Relaxed structures from a DFT study of Co(CH2CHCH2)(CO)3 adsorbed on Si-terminated CoSi2(111) precovered with 8.1 H per nm²

They can include metastable forms and reference structures, such as a clean host or a free molecule. Learned potentials proposed many of the starting structures, and made any amorphous part.

A slab (C6Co49H17O3Si96), relaxed in rev-vdW-DF2 with the first 72 atoms held:
171
Lattice="13.1029 0 0 -6.5515 11.3475 0 0 0 30" pbc="T T F"
Si 4.368 0 6
Si 10.919 0 6
Si 1.092 1.891 6
Si 7.643 1.891 6
Si -2.184 3.783 6
Si 4.368 3.783 6
Si 1.092 5.674 6
Si 7.643 5.674 6
Si -2.184 7.565 6
Si 4.368 7.565 6
Si -5.46 9.456 6
Si 1.092 9.456 6
Co 2.184 0 6.772
Co 8.735 0 6.772
Co -1.092 1.891 6.772
Co 5.46 1.891 6.772
Co 2.184 3.783 6.772
Co 8.735 3.783 6.772
Co -1.092 5.674 6.772
Co 5.459 5.674 6.772
Co -4.368 7.565 6.772
Co 2.184 7.565 6.772
Co -1.092 9.456 6.772
Co 5.459 9.456 6.772
Si 0 0 7.544
Si 6.551 0 7.544
Si 3.276 1.891 7.544
Si 9.827 1.891 7.544
Si 0 3.783 7.544
Si 6.551 3.783 7.544
Si -3.276 5.674 7.544
Si 3.276 5.674 7.544
Si 0 7.565 7.544
Si 6.551 7.565 7.544
Si -3.276 9.456 7.544
Si 3.276 9.456 7.544
Si 2.184 0 9.088
Si 8.735 0 9.088
Si -1.092 1.891 9.088
Si 5.46 1.891 9.088
Si 2.184 3.783 9.088
Si 8.735 3.783 9.088
Si -1.092 5.674 9.088
Si 5.459 5.674 9.088
Si -4.368 7.565 9.088
Si 2.184 7.565 9.088
Si -1.092 9.456 9.088
Si 5.459 9.456 9.088
Co 0 0 9.861
Co 6.551 0 9.861
Co 3.276 1.891 9.861
Co 9.827 1.891 9.861
Co 0 3.783 9.861
Co 6.551 3.783 9.861
Co -3.276 5.674 9.861
Co 3.276 5.674 9.861
Co 0 7.565 9.861
Co 6.551 7.565 9.861
Co -3.276 9.456 9.861
Co 3.276 9.456 9.861
Si 4.368 0 10.633
Si 10.919 0 10.633
Si 1.092 1.891 10.633
Si 7.643 1.891 10.633
Si -2.184 3.783 10.633
Si 4.368 3.783 10.633
Si 1.092 5.674 10.633
Si 7.643 5.674 10.633
Si -2.184 7.565 10.633
Si 4.368 7.565 10.633
Si -5.46 9.456 10.633
Si 1.092 9.456 10.633
Si 6.551 0.012 12.162
Si 3.273 1.886 12.17
Si 9.823 1.901 12.175
Si 0.013 3.783 12.169
Si 6.553 3.788 12.175
Si -3.272 5.678 12.165
Si 3.284 5.672 12.164
Si 0.012 7.572 12.165
Si 6.553 7.569 12.177
Si -3.277 9.461 12.175
Si 3.275 9.467 12.167
Si -6.552 11.346 12.165
Co 4.371 3.766 12.95
Co 1.094 5.683 12.949
Co -2.165 7.578 12.944
Co 4.368 7.577 12.945
Co 4.364 0.007 12.967
Co 10.914 0.01 12.953
Co 1.093 1.89 12.96
Co 7.645 1.906 12.967
Co -2.168 3.782 12.953
Co 7.642 5.678 12.958
Co -5.458 9.457 12.969
Co 1.093 9.463 12.953
Si 8.728 0.019 13.717
Si -1.086 1.89 13.712
Si 5.47 1.897 13.734
Si 2.195 3.785 13.705
Si 8.735 3.801 13.719
Si -1.087 5.681 13.699
Si 5.458 5.672 13.694
Si -4.364 7.558 13.702
Si 2.197 7.575 13.712
Si -1.088 9.47 13.711
Si 5.462 9.46 13.707
Si -4.374 11.341 13.728
Si 4.349 0.011 15.23
Si 1.098 1.895 15.226
Si 4.419 3.736 15.232
Si -2.159 3.757 15.21
Si 1.064 5.686 15.201
Si -2.147 7.597 15.2
Si 4.404 7.587 15.216
Si 1.089 9.442 15.205
Si 4.331 11.341 15.214
Si 7.628 1.971 15.255
Si 7.556 5.67 15.266
Si 7.63 9.379 15.261
Co 5.39 5.652 16.022
Co 2.193 0.001 16.142
Co 8.719 0.003 16.106
Co 12.009 1.88 16.14
Co 2.171 3.784 16.089
Co 8.754 3.811 16.085
Co -1.071 5.675 16.118
Co -4.323 7.545 16.052
Co 2.186 7.589 16.128
Co -1.085 9.467 16.137
Co 5.471 9.472 16.088
Co 5.471 1.89 16.154
Si -3.25 5.681 16.545
Si 3.256 5.682 16.544
Si 6.552 0.011 16.618
Si 3.276 1.906 16.616
Si 9.821 1.899 16.578
Si 0.002 3.776 16.612
Si 0.005 7.57 16.618
Si -3.277 9.443 16.594
Si 3.288 9.474 16.597
Si 6.555 11.321 16.596
Si 6.571 7.516 16.813
Si 6.555 3.843 16.965
H 12.396 1.188 17.548
H 2.501 4.488 17.477
H 9.192 4.456 17.491
H -1.851 5.679 17.518
H 4.677 5.714 17.452
H 2.577 6.914 17.523
H -3.901 6.971 17.474
H 4.764 9.495 17.529
H 1.437 11.325 17.537
H 5.84 1.227 17.571
H -0.701 10.126 17.552
H -5.134 11.341 17.553
C 6.54 7.296 18.728
H 8.312 5.981 18.892
H 5.482 7.265 19.044
H 6.96 8.239 19.133
O 8.771 2.183 19.314
C 7.93 2.987 19.293
C 4.811 4.061 19.349
C 7.331 6.162 19.338
O 3.661 3.923 19.415
Co 6.558 4.052 19.543
C 7.19 5.777 20.664
C 6.328 3.353 21.145
H 8.052 5.408 21.223
H 6.373 6.182 21.266
O 6.176 2.876 22.184

A slab (C6Co49H17O3Si96), relaxed in rev-vdW-DF2 with the first 72 atoms held:
171
Lattice="13.1029 0 0 -6.5515 11.3475 0 0 0 30" pbc="T T F"
Si 4.368 0 6
Si 10.919 0 6
Si 1.092 1.891 6
Si 7.643 1.891 6
Si -2.184 3.783 6
Si 4.368 3.783 6
Si 1.092 5.674 6
Si 7.643 5.674 6
Si -2.184 7.565 6
Si 4.368 7.565 6
Si -5.46 9.456 6
Si 1.092 9.456 6
Co 2.184 0 6.772
Co 8.735 0 6.772
Co -1.092 1.891 6.772
Co 5.46 1.891 6.772
Co 2.184 3.783 6.772
Co 8.735 3.783 6.772
Co -1.092 5.674 6.772
Co 5.459 5.674 6.772
Co -4.368 7.565 6.772
Co 2.184 7.565 6.772
Co -1.092 9.456 6.772
Co 5.459 9.456 6.772
Si 0 0 7.544
Si 6.551 0 7.544
Si 3.276 1.891 7.544
Si 9.827 1.891 7.544
Si 0 3.783 7.544
Si 6.551 3.783 7.544
Si -3.276 5.674 7.544
Si 3.276 5.674 7.544
Si 0 7.565 7.544
Si 6.551 7.565 7.544
Si -3.276 9.456 7.544
Si 3.276 9.456 7.544
Si 2.184 0 9.088
Si 8.735 0 9.088
Si -1.092 1.891 9.088
Si 5.46 1.891 9.088
Si 2.184 3.783 9.088
Si 8.735 3.783 9.088
Si -1.092 5.674 9.088
Si 5.459 5.674 9.088
Si -4.368 7.565 9.088
Si 2.184 7.565 9.088
Si -1.092 9.456 9.088
Si 5.459 9.456 9.088
Co 0 0 9.861
Co 6.551 0 9.861
Co 3.276 1.891 9.861
Co 9.827 1.891 9.861
Co 0 3.783 9.861
Co 6.551 3.783 9.861
Co -3.276 5.674 9.861
Co 3.276 5.674 9.861
Co 0 7.565 9.861
Co 6.551 7.565 9.861
Co -3.276 9.456 9.861
Co 3.276 9.456 9.861
Si 4.368 0 10.633
Si 10.919 0 10.633
Si 1.092 1.891 10.633
Si 7.643 1.891 10.633
Si -2.184 3.783 10.633
Si 4.368 3.783 10.633
Si 1.092 5.674 10.633
Si 7.643 5.674 10.633
Si -2.184 7.565 10.633
Si 4.368 7.565 10.633
Si -5.46 9.456 10.633
Si 1.092 9.456 10.633
Si 0.008 0.009 12.174
Si 3.273 1.89 12.177
Si 9.833 1.904 12.168
Si 0.015 3.789 12.171
Si 6.558 3.792 12.169
Si 3.283 5.699 12.174
Si 9.823 5.668 12.183
Si 0.015 7.574 12.177
Si 6.552 7.562 12.182
Si -3.285 9.44 12.168
Si 3.275 9.474 12.17
Si -0.004 11.341 12.175
Co 10.935 0.016 12.934
Co 7.648 1.884 12.936
Co -2.176 3.791 12.949
Co 4.358 3.803 12.934
Co -2.17 7.551 12.936
Co -2.194 11.329 12.937
Co 1.097 1.892 12.969
Co 1.109 5.69 12.952
Co 7.65 5.675 12.986
Co 4.364 7.588 12.954
Co 1.097 9.463 12.97
Co 7.629 9.465 12.953
Si 5.451 1.897 13.633
Si 8.742 0.012 13.708
Si -1.09 1.907 13.727
Si 2.191 3.794 13.721
Si 8.728 3.784 13.727
Si -1.073 5.673 13.718
Si 5.466 5.689 13.698
Si -4.363 7.566 13.699
Si -1.091 9.448 13.712
Si 5.455 9.46 13.725
Si -4.369 11.338 13.732
Si 2.196 7.58 13.751
Si 10.939 0.027 15.19
Si 1.102 1.87 15.244
Si 7.612 1.864 15.229
Si 4.358 3.825 15.234
Si 10.896 3.813 15.218
Si 1.135 5.682 15.229
Si -2.157 7.493 15.219
Si 7.593 9.431 15.242
Si -2.152 11.344 15.214
Si 7.694 5.699 15.348
Si 4.391 7.558 15.254
Si 1.052 9.505 15.262
Co 5.431 1.895 15.891
Co 5.491 5.707 15.992
Co -4.313 7.615 16.008
Co -1.092 1.911 16.135
Co 8.739 3.74 16.058
Co 2.174 3.789 16.085
Co -1.052 5.653 16.087
Co 2.193 7.543 16.132
Co -1.103 9.425 16.072
Co 5.437 9.495 16.1
Co -4.366 11.34 16.126
Co 2.228 11.346 16.061
Si 0.011 0.013 16.616
Si 3.321 1.905 16.585
Si 9.814 1.889 16.597
Si 0.017 3.768 16.623
Si 6.507 3.778 16.64
Si 0.01 7.558 16.597
Si -3.258 9.453 16.581
Si 3.257 9.463 16.58
Si 6.546 0.031 16.764
Si 3.388 5.632 16.76
Si 9.816 5.685 16.792
Si 6.59 7.583 16.808
H 9.114 0.583 17.508
H 11.257 1.95 17.543
H 9.059 3.129 17.516
H 1.445 3.798 17.538
H -0.682 5.035 17.533
H -3.933 8.143 17.464
H 2.503 8.268 17.526
H -1.816 9.438 17.509
H 4.669 9.47 17.527
H -3.972 10.655 17.543
H 6.492 0.141 18.265
H -3.285 5.693 18.299
C 6.086 3.657 18.539
Co 4.83 5.223 18.713
C 6.695 7.619 18.742
H 7.537 5.598 18.913
H 7.622 8.154 19.019
H 5.845 8.194 19.14
C 3.806 6.595 19.197
C 6.708 6.221 19.27
O 6.561 2.974 19.394
C 3.773 4.001 19.402
O 3.162 7.379 19.755
O 3.102 3.222 19.928
C 6.011 5.782 20.395
H 6.292 4.849 20.885
H 5.466 6.498 21.013
